Calculated properties

When SiHCl3* → SiHCl2* + Cl* on Co/Si-terminated CoSi(100) with 3.2 Me-amd per nm² (1.56 nm² cell, Me-amd: N,N'-dimethylacetamidinate) is calculated with r2SCAN+rVV10//rev-vdW-DF2 (remark: the same calculation in rev-vdW-DF2 missed its lab check on clean surfaces' barriers; the layer rearranges into a lower form than its reference; the layer has a lower arrangement that the search missed; the barrier may be too low, as DFT didn't follow the whole path; the slab's lower magnetic state isn't used), the Ea,rev (from separately adsorbed products) is 1.51 eV.
When the reaction Ru(C6H6)(chd)* → Ru(cyclo[CCHCHCHCHCH])(chd)* + H* on Ru(0001) precovered with 1.3 C6H6 per nm² (1.59 nm² cell, chd: 1,3-cyclohexadiene) is calculated with optB88-vdW//rev-vdW-DF2 (remark: the same calculation in rev-vdW-DF2 missed its lab check on clean surfaces' barriers; an adsorbate's ring lies on the surface, and has nearly left its metal; the barrier may be too high, as the path starts above the reactants' lowest state), the Ea,rev (from separately adsorbed products) is 2.90 eV.
When the step 1,3-cyclohexadiene* → cyclo[CH2CHCHCHCHCH]* + H* on Rh(111) bearing a precoverage of 7.9 CO per nm² (1.01 nm² cell, chd: 1,3-cyclohexadiene) is calculated with RPBE//rev-vdW-DF2, the Ea,rev (from separately adsorbed products) is 0.46 eV.
When SiH2I2(ads) → SiHI2(ads) + H(ads) on Si-terminated CoSi2(111), PF3-precovered at 1.8 nm⁻² (slab cell with a surface area of 1.12 nm²) is calculated with RPBE//rev-vdW-DF2, the Ea,rev (from separately adsorbed products) is 1.38 eV.
When the reaction Si3H8* → SiH3SiH2* + SiH3* on Ni/Si-terminated NiSi(111) precovered with 1.9 dmap per nm² (1.54 nm² cell, dmap: 1-dimethylamino-2-propoxide) is calculated with rev-vdW-DF2 (remark: this method missed its lab check on clean surfaces' barriers; the layer has a lower arrangement that the search missed; getting through the layer probably has a higher barrier; only an estimate, as no saddle converged), the Ea,rev (from separately adsorbed products) is 1.77 eV and the Ea,app (from the gas-phase reactant) is -0.05 eV.
We ran r2SCAN+rVV10//rev-vdW-DF2 on the surface step Rh(C2H4)2(ads) → Rh(C2H4)(ads) + C2H4(ads) on Al/Rh-terminated RhAl(110) with a preadsorbed AlCl coverage of 5.9 nm⁻² (slab cell with a surface area of 1.01 nm²) (remark: the same calculation in rev-vdW-DF2 missed its lab check on clean surfaces' barriers; an adsorbed state may be short-lived; the barrier may be too high, as the path starts above the reactants' lowest state; the layer rearranges into a higher form than its reference, and a lower one may exist; the barrier may be too low, as DFT didn't follow the whole path) and found that its Ea,rev (from separately adsorbed products) is 3.62 eV.
We ran rev-vdW-DF2 on the reaction Si2H6* + F* → SiH3SiH2* + HF* on Si-terminated IrSi(011) (axes b < a < c) precovered with 5.1 F per nm² (slab cell with a surface area of 1.57 nm²) (remark: this method missed its lab check on clean surfaces' barriers; a bond is so stretched that an adsorbate may be little more than its pieces; the barrier may be too high, as the path starts above the reactants' lowest state; the saddle has no imaginary mode on a rigid slab; DFT didn't follow the whole path) and found that its Ea,rev (from separately adsorbed products) is 2.21 eV.
We ran rev-vdW-DF2 on the reaction Si3H8* + Cl* → SiH3SiH2SiH2* + HCl* on Si-terminated PtSi(011) (axes b < a < c) precovered with 6.3 Cl per nm² (1.58 nm² cell) (remark: this method missed its lab check on clean surfaces' barriers) and found that its Ea,rev (from separately adsorbed products) is 1.32 eV and its TS energy shift, covered minus clean surface, gas-referenced is 1.71 eV.